First-principles data

Q: What does DFT (r2SCAN) give for quadruple perovskite PrCu₃Ru₄O₁₂?
A: The paramagnetic Curie temperature θp with 4f moments omitted is 243 K.